Calculated properties

* I-42d silver gallium selenide (101) on a F-43m titanium nickel tin (110) substrate: r²SCAN+rVV10 with HSE06 band edges ΔEv (AgGaSe2 relative to TiNiSn) -0.799 eV, ΔEc (AgGaSe2 relative to TiNiSn) -0.00556 eV
* F-43m ScPdSb (100)/P4/nmm neodymium oxybromide (001) interface: r²SCAN+rVV10 interfacial work of separation 0.355 J/m^2, shortest nearest-neighbor distance across the interface 2.76 Å, interface dipole Δ 0.497 eV
* R-3m KLaO2 (0001) on a C2/m magnesium metavanadate (001) substrate: r²SCAN+rVV10 with HSE06 band edges ΔEv (KLaO2 relative to MgV2O6) 2.75 eV, ΔEc (KLaO2 relative to MgV2O6) 3.89 eV
* P-3m1 zirconium diselenide (0001) on an I-42d copper indium sulfide (101) substrate: r²SCAN+rVV10 with HSE06 band edges ΔEv (ZrSe2 relative to CuInS2) -0.0812 eV, ΔEc (ZrSe2 relative to CuInS2) -0.424 eV
* P63/mmc niobium diselenide (0001)/P63/mmc molybdenum ditelluride (0001) interface: r²SCAN+rVV10 with HSE06 band edges (remark: this method failed a lab check: a barrier's change between two metals on one substrate) Schottky barrier to the conduction band 0.987 eV, Schottky barrier to the valence band 0.222 eV
* I4/m Nb4N5 (100)/Im-3m tungsten (110) interface, fit 4: r²SCAN+rVV10 interfacial work of separation 3.19 J/m^2, shortest nearest-neighbor distance across the interface 2.00 Å, ΔΦ (Nb4N5 relative to W) -0.449 eV
* titanium monosilicide/gallium phosphide (100): r²SCAN with HSE06 band edges (remark: this method failed a lab check: a barrier's change between two contacts on one III–V crystal; this method failed a lab check: a barrier's change between two nitrides or other such compounds on Si or Ge) Schottky barrier to the conduction band 1.07 eV, Schottky barrier to the valence band 1.16 eV
* Fm-3m tin telluride (100) on an I4/mmm calcium peroxide (001) substrate, fit 2: r²SCAN+rVV10 with HSE06 band edges ΔEv (SnTe relative to CaO2) 2.18 eV, ΔEc (SnTe relative to CaO2) -2.68 eV
* Ni3Zr on amorphous Al2O3: r²SCAN with HSE06 band edges (remark: a learned potential made the glass; doubtful) Schottky barrier to the valence band 4.27 eV
* GaCoMn in I4mm: DFT-r2SCAN incompressibility 157 GPa
* AlTaB in Cmcm: DFT-r2SCAN mass density 9.73 g/cm^3, decomposition energy (negative if stable) 58 meV/atom, cohesive energy 6.46 eV/atom, total DOS at the Fermi energy 0.32 per eV per atom
* F-43m cadmium sulfide (110) on a P63/mmc InGaO3 (11-20) substrate: r²SCAN+rVV10 with HSE06 band edges ΔEv (CdS relative to InGaO3) 1.60 eV, ΔEc (CdS relative to InGaO3) 0.414 eV